First-principles data

Bis(ethylcyclopentadienyl)ruthenium adsorbed on a full inhibitor layer of (dimethylamino)trimethylsilane (bound by SiMe3(NMe2) + H* → SiC3H9* + C2H7N; 3.1 per nm²) on hydroxyl-covered (-111) face of monoclinic-phase HfO2 with 2.3 singly coordinated and 2.3 bridging OH species per nm² (surface cell area 1.31 nm², p = 10 Pa) was studied in transition-state theory on rev-vdW-DF2//r2SCAN+rVV10 (remark: not checked against measurements; crowded by its periodic images; with estimated vibrations), where its log10 of the equilibrium fractional coverage by the intact molecule, ignoring reactions (250 °C) equals -9.7. (cyclopentadienyl)indium adsorbed on a full inhibitor layer of butanethiol (bound by BuSH → C4H9S* + ½ H2; 5.6 per nm²), less one molecule per cell, on bare (100) face of TiN (surface cell area 1.78 nm², p = 10 Pa) was studied in transition-state theory on optB88-vdW//r2SCAN+rVV10 (remark: not checked against measurements; its electronic state is in doubt; the reference layer relaxed to a lower form; with estimated vibrations), where its log10 of the equilibrium fractional coverage by the intact molecule, ignoring reactions (250 °C) equals -8.1.